Relaxed structures from a DFT study of interstitial K in Al2SbAs (P-4m2)

They can include metastable forms and reference structures, such as a clean host or a free molecule. Learned potentials proposed many of the starting structures, and made any amorphous part.

A periodic cell (Al24As12KSb12, charge +1), relaxed in r2SCAN+rVV10 with forces of up to 0.11 eV/Å left:
49
Lattice="-4.1789 -8.3578 -5.9181 4.1789 -8.3578 5.9181 -8.3578 4.1789 5.9181" pbc="T T T"
As -2.096 -10.449 -2.957
As -6.397 -6.303 -2.867
As -2.106 -6.29 -2.925
Al -2.139 -12.543 -1.629
Al -6.273 -8.415 -1.554
Al -2.093 -8.373 -1.584
Al -6.231 -4.176 -1.595
Al -2.081 -4.195 -1.601
Sb -0.086 -12.501 -0.003
Sb -4.172 -8.377 0.015
Sb -0.004 -8.37 0.006
Sb -8.28 -4.255 0.02
Sb -4.151 -4.19 0.001
Sb 0 -4.206 0.004
Sb -0.074 -0.102 -0.008
Sb -8.341 -8.39 0.056
Al -4.191 -10.465 1.598
Al -0.039 -10.439 1.608
Al -8.362 -6.306 1.627
Al -4.135 -6.278 1.578
Al 0.007 -6.287 1.593
Al -4.118 -2.113 1.596
Al -0.004 -2.146 1.62
Al -0.223 -14.665 1.68
Al -8.152 -2.103 1.704
As 2.058 -10.482 2.948
As -6.24 -6.171 2.905
As -6.267 -10.463 2.957
As -2.111 -10.458 2.969
As -2.071 -6.279 2.956
As 2.081 -6.288 2.965
As -6.132 -2.11 3.049
As -2.071 -2.123 2.988
Al -6.256 -12.742 4.248
Al -6.271 -8.187 4.244
Al -2.061 -8.362 4.298
Al 2.052 -8.392 4.28
Al -2.092 -4.211 4.331
Al -6.245 -4.187 4.383
Al -6.243 -0.031 4.383
K -6.277 -10.466 5.947
Sb 0.006 -8.395 5.916
Sb -4.114 -8.314 5.923
Sb -0.011 -4.193 5.929
Sb -4.153 -4.193 5.957
Al -4.214 -6.268 7.534
Al -0.023 -6.3 7.477
Al -4.186 -2.118 7.547
As -2.1 -6.402 8.827

A periodic cell (Al48As24KSb24, charge +1), relaxed in r2SCAN+rVV10:
97
Lattice="0 8.3578 11.8363 8.3578 -12.5367 0 8.3578 12.5367 0" pbc="T T T"
Sb 8.28 -8.278 0
Sb 4.258 -0.086 0.003
Sb 16.637 -0.087 0.004
Sb 8.366 -0.002 0.003
Sb 12.53 -0.004 0.001
K 2.089 2.086 0.004
Sb 8.369 4.18 0.002
Sb 12.526 4.177 -0.001
Sb 4.258 4.259 0.001
Al 8.345 -6.219 1.619
Al 4.194 -2.139 1.627
Al 8.363 -2.085 1.601
Al 12.533 -2.084 1.603
Al 8.399 2.088 1.583
Al 12.495 2.086 1.582
Al 4.192 6.318 1.62
Al 8.363 6.264 1.598
Al 12.533 6.264 1.595
Al 8.344 10.396 1.627
Al 8.148 -10.451 1.686
Al 4.385 2.085 1.687
As 6.257 -6.254 2.965
As 10.447 -6.264 2.954
As 6.283 -2.1 2.974
As 10.447 -2.091 2.964
As 2.088 2.086 2.992
As 6.388 2.084 3.042
As 10.447 2.086 2.97
As 14.504 2.083 3.043
As 6.279 6.283 2.965
As 10.448 6.271 2.957
As 6.254 10.436 2.975
As 10.447 10.445 2.961
Al 6.267 -4.18 4.339
Al 10.444 -4.18 4.322
Al 2.088 -0.011 4.334
Al 10.447 -0.006 4.324
Al 2.088 4.189 4.32
Al 6.284 4.213 4.336
Al 10.445 4.184 4.312
Al 14.608 4.212 4.336
Al 6.269 8.356 4.34
Al 10.446 8.356 4.324
Al 6.285 -0.036 4.359
Al 14.608 -0.036 4.359
Sb 8.362 -4.184 5.92
Sb 4.18 -0.003 5.919
Sb 8.375 -0.009 5.936
Sb 12.52 -0.009 5.937
Sb 4.183 4.165 5.896
Sb 8.367 4.205 5.913
Sb 12.525 4.203 5.911
Sb 16.71 4.166 5.897
Sb 4.173 8.349 5.916
Sb 8.362 8.362 5.919
Sb 12.532 8.36 5.917
Sb 8.356 12.53 5.92
Al 8.327 -6.288 7.484
Al 8.355 -2.1 7.515
Al 4.175 2.09 7.502
Al 8.328 2.111 7.483
Al 12.567 2.11 7.483
Al 4.211 6.248 7.483
Al 8.37 6.279 7.514
Al 12.525 6.277 7.512
Al 4.183 10.433 7.513
Al 8.362 10.445 7.516
Al 12.533 10.445 7.512
Al 8.362 14.625 7.502
As 10.447 2.216 8.799
As 2.09 6.138 8.796
As 6.265 -2.091 8.874
As 10.448 -2.1 8.855
As 6.258 2.101 8.863
As 6.279 6.257 8.864
As 10.448 6.303 8.879
As 14.615 6.258 8.863
As 6.27 10.445 8.875
As 10.448 10.45 8.876
As 6.278 14.637 8.863
As 10.447 14.6 8.863
Al 6.226 0.011 10.211
Al 10.448 0.205 10.15
Al 2.088 4.118 10.249
Al 6.268 4.179 10.237
Al 14.624 4.18 10.237
Al 2.089 8.143 10.156
Al 6.31 8.344 10.212
Al 14.586 8.344 10.211
Al 10.447 8.376 10.244
Al 6.311 12.548 10.211
Al 10.446 12.527 10.236
Al 10.448 4.241 10.251
Sb 4.181 4.163 11.83
Sb 8.355 4.197 11.83
Sb 12.54 4.198 11.833
Sb 8.354 16.697 11.831

A periodic cell (Al24As12KSb12, charge +1), relaxed in HSE06:
49
Lattice="-4.1789 -8.3578 -5.9181 4.1789 -8.3578 5.9181 -8.3578 4.1789 5.9181" pbc="T T T"
As -2.094 -10.454 -2.955
As -6.383 -6.303 -2.877
As -2.102 -6.29 -2.913
Al -2.142 -12.548 -1.622
Al -6.275 -8.411 -1.552
Al -2.092 -8.379 -1.577
Al -6.235 -4.18 -1.59
Al -2.079 -4.192 -1.589
Sb -0.094 -12.486 0
Sb -4.175 -8.376 0.015
Sb -0.001 -8.371 0.006
Sb -8.285 -4.254 0.019
Sb -4.153 -4.187 0
Sb -0.075 -0.101 -0.007
Sb -8.343 -8.384 0.052
Al -4.186 -10.468 1.589
Al -0.034 -10.434 1.611
Al -8.36 -6.303 1.623
Al -4.139 -6.275 1.574
Al 0.004 -6.288 1.591
Al -4.123 -2.11 1.594
Al -0.004 -2.146 1.616
Al -0.209 -14.658 1.676
Al -8.164 -2.103 1.705
As -6.269 -10.464 2.944
As -6.241 -6.185 2.914
As -2.111 -10.46 2.971
As 2.065 -10.482 2.95
As -2.075 -6.277 2.958
As 2.08 -6.292 2.965
As -6.143 -2.11 3.045
As -2.072 -2.12 2.986
Al -6.257 -12.738 4.244
Al -2.056 -8.361 4.301
Al 2.052 -8.394 4.288
Al -6.269 -8.197 4.251
Al -2.094 -4.208 4.335
Al -6.246 -4.19 4.381
Al -6.242 -0.03 4.382
K -6.274 -10.467 5.944
Sb 0.007 -8.394 5.917
Sb -4.104 -8.311 5.921
Sb -0.013 -4.2 5.929
Sb -8.352 -0.031 5.923
Sb -4.16 -4.195 5.953
Al -4.21 -6.269 7.529
Al -0.021 -6.303 7.477
Al -4.191 -2.115 7.534
As -2.099 -6.396 8.829

A periodic cell (Al24As12KSb12, net moment 1 μB), relaxed in HSE06:
49
Lattice="-4.1789 -8.3578 -5.9181 4.1789 -8.3578 5.9181 -8.3578 4.1789 5.9181" pbc="T T T"
As -2.094 -10.454 -2.955
As -6.384 -6.304 -2.875
As -2.102 -6.292 -2.919
Al -2.14 -12.549 -1.624
Al -6.273 -8.413 -1.558
Al -2.093 -8.379 -1.582
Al -6.234 -4.178 -1.594
Al -2.08 -4.195 -1.595
Sb -0.092 -12.488 -0.001
Sb -4.174 -8.376 0.016
Sb -0.003 -8.372 0.007
Sb -8.281 -4.257 0.02
Sb -4.153 -4.189 0
Sb -0.076 -0.1 -0.009
Sb -8.343 -8.385 0.05
Al -4.189 -10.466 1.596
Al -0.035 -10.438 1.615
Al -8.36 -6.305 1.627
Al -4.137 -6.275 1.578
Al 0.006 -6.286 1.592
Al -4.125 -2.111 1.596
Al -0.003 -2.142 1.617
Al -0.211 -14.658 1.679
Al -8.165 -2.104 1.71
As -6.271 -10.464 2.948
As -6.238 -6.181 2.913
As -2.113 -10.457 2.973
As 2.062 -10.485 2.951
As -2.072 -6.276 2.959
As 2.079 -6.292 2.966
As -6.142 -2.111 3.045
As -2.073 -2.122 2.985
Al -6.254 -12.739 4.242
Al -6.268 -8.193 4.246
Al -2.061 -8.361 4.3
Al 2.053 -8.395 4.285
Al -2.094 -4.207 4.333
Al -6.246 -4.19 4.38
Al -6.242 -0.03 4.377
K -6.273 -10.466 5.942
Sb 0.006 -8.394 5.916
Sb -4.108 -8.309 5.924
Sb -0.013 -4.198 5.93
Sb -8.353 -0.028 5.922
Sb -4.159 -4.195 5.955
Al -4.211 -6.269 7.535
Al -0.018 -6.303 7.48
Al -4.192 -2.114 7.539
As -2.095 -6.396 8.828

A periodic cell (Al24As12KSb12, charge +1), relaxed in DD-RSH-CAM:
49
Lattice="-4.1789 -8.3578 -5.9181 4.1789 -8.3578 5.9181 -8.3578 4.1789 5.9181" pbc="T T T"
As -2.094 -10.454 -2.955
As -6.383 -6.303 -2.876
As -2.103 -6.291 -2.913
Al -2.142 -12.548 -1.624
Al -6.275 -8.411 -1.553
Al -2.092 -8.379 -1.578
Al -6.234 -4.179 -1.591
Al -2.079 -4.192 -1.591
Sb -0.095 -12.486 0
Sb -4.175 -8.376 0.015
Sb -0.001 -8.371 0.006
Sb -8.284 -4.254 0.019
Sb -4.153 -4.187 0.001
Sb -0.076 -0.101 -0.008
Sb -8.343 -8.384 0.053
Al -4.187 -10.467 1.59
Al -0.035 -10.435 1.612
Al -8.36 -6.303 1.624
Al -4.139 -6.275 1.575
Al 0.005 -6.288 1.592
Al -4.123 -2.11 1.595
Al -0.004 -2.146 1.616
Al -0.209 -14.658 1.675
Al -8.165 -2.103 1.705
As -6.269 -10.464 2.945
As -6.24 -6.185 2.914
As -2.111 -10.46 2.971
As 2.064 -10.482 2.95
As -2.075 -6.277 2.958
As 2.08 -6.292 2.965
As -6.143 -2.11 3.046
As -2.072 -2.12 2.987
Al -6.257 -12.736 4.245
Al -2.056 -8.361 4.3
Al 2.052 -8.394 4.287
Al -6.269 -8.198 4.251
Al -2.094 -4.208 4.334
Al -6.246 -4.19 4.381
Al -6.242 -0.03 4.381
K -6.274 -10.467 5.944
Sb 0.007 -8.394 5.917
Sb -4.104 -8.311 5.921
Sb -0.012 -4.2 5.929
Sb -8.352 -0.03 5.923
Sb -4.159 -4.195 5.953
Al -4.211 -6.269 7.53
Al -0.021 -6.303 7.478
Al -4.191 -2.115 7.535
As -2.099 -6.396 8.829

A periodic cell (Al24As12KSb12, net moment 1 μB), relaxed in DD-RSH-CAM:
49
Lattice="-4.1789 -8.3578 -5.9181 4.1789 -8.3578 5.9181 -8.3578 4.1789 5.9181" pbc="T T T"
As -2.095 -10.453 -2.955
As -6.384 -6.304 -2.875
As -2.103 -6.292 -2.919
Al -2.141 -12.549 -1.625
Al -6.273 -8.413 -1.558
Al -2.093 -8.379 -1.583
Al -6.234 -4.178 -1.595
Al -2.08 -4.195 -1.596
Sb -0.093 -12.488 -0.001
Sb -4.174 -8.376 0.016
Sb -0.003 -8.372 0.007
Sb -8.28 -4.258 0.02
Sb -4.153 -4.189 0
Sb -0.077 -0.101 -0.009
Sb -8.342 -8.385 0.051
Al -4.189 -10.466 1.597
Al -0.036 -10.438 1.615
Al -8.36 -6.305 1.628
Al -4.137 -6.275 1.579
Al 0.006 -6.286 1.593
Al -4.125 -2.111 1.597
Al -0.003 -2.142 1.618
Al -0.21 -14.658 1.679
Al -8.166 -2.104 1.71
As -6.271 -10.464 2.949
As -6.238 -6.182 2.913
As -2.113 -10.457 2.973
As 2.062 -10.485 2.951
As -2.072 -6.276 2.959
As 2.079 -6.292 2.966
As -6.143 -2.111 3.045
As -2.073 -2.122 2.985
Al -6.254 -12.738 4.242
Al -6.268 -8.194 4.247
Al -2.061 -8.36 4.299
Al 2.052 -8.395 4.283
Al -2.094 -4.208 4.332
Al -6.246 -4.19 4.38
Al -6.241 -0.03 4.376
K -6.273 -10.467 5.942
Sb 0.006 -8.394 5.916
Sb -4.107 -8.309 5.924
Sb -0.013 -4.198 5.931
Sb -8.353 -0.028 5.921
Sb -4.158 -4.195 5.956
Al -4.211 -6.269 7.536
Al -0.018 -6.302 7.481
Al -4.192 -2.114 7.54
As -2.095 -6.396 8.828
